DFT results

1. Zn at the Σ19 (116)[1-10] symmetric tilt grain boundary in bcc Mo, one solute atom per 0.61 nm²: GGA-PBEsol (remark: only its sign in r2SCAN was checked against measurements) ΔW_sep per solute atom (Rice-Wang), solute at the most stable site of either fracture surface, negative for embrittlement -0.82 eV
2. Ge at the Σ9 (221)[1-10] symmetric tilt grain boundary in fcc Cu, one solute atom per 0.77 nm²: RPBE (remark: only its sign in r2SCAN was checked against measurements) ΔW_sep per solute atom (Rice-Wang), solute at the most stable site of either fracture surface, negative for embrittlement -0.49 eV
3. hcp Ru (11-24)[1-100] symmetric tilt grain boundary containing N, A = 0.65 nm² per solute: GGA-PBEsol (remark: only its sign in r2SCAN was checked against measurements) Rice-Wang ΔW_sep per solute, no solute migration to a better surface site after cleavage (< 0 embrittling) -0.98 eV
4. Al-site Cu at the [1-10] symmetric tilt Σ3 (111) grain boundary in CsCl-type NiAl, A = 0.57 nm² per solute: GGA-PBEsol (remark: not checked against measurements) ΔW_sep per solute atom (Rice-Wang), solute at the most stable site of either fracture surface, negative for embrittlement -0.01 eV
5. S substituting for Ni at the coincidence interface of NiAl(110) with Ta-terminated WC-type TaN(0001), one solute atom per 1.51 nm², matched at 13:20 surface cells, rotated by 16.1°, TaN strained by 1.5% and -0.6%: GGA-PBEsol (remark: the same calculation in r2SCAN missed its lab check; an idealized interface, with no sites tried inside the TaN; the conductor would break within itself first) Rice-Wang embrittlement energy per solute atom, signed negative for embrittlers and positive for cohesion enhancers, solute ending up on the TaN fracture surface -3.01 eV